Calculated properties

| Formula | Symmetry | Theory | Shear modulus [GPa] | Young's modulus [GPa] |
|---|---|---|---|---|
| Ta2FePtSn2 | R3m, No. 160 | r2SCAN | 81 | 212 |
| Bi2ZnO2Cl4 | P-4m2, No. 115 | r²SCAN+rVV10 | 24 | 59 |
| Tl2PtSe2 | Pbam | r2SCAN | 10 | 27 |
| Gd2MgCu2 | P4/mbm, No. 127 | r2SCAN | 23 | 62 |
| HfTe5 | Cmcm, No. 63 | r²SCAN+rVV10 | 13 | 33 |
| LiEuScTe3 | Cmcm, No. 63 | r²SCAN+rVV10 | 21 | 54 |
| NaW2O6 | P4/mmm, No. 123 | PBE | 117 | 298 |
| NaNbB4 | P6/mmm, No. 191 | PBE | 113 | 267 |
| LiRhSn4 | I4/mcm, No. 140 | r2SCAN | 48 | 119 |
| marcasite-type RuAs2 | Pnnm | PBE | 106.1 | 258 |
| Ag2PbSnI6 | R3, No. 146 | r²SCAN+rVV10 | 6 | 15 |
| ScOCl | Pmmn, No. 59 | r²SCAN+rVV10 | 27.2 | 66.5 |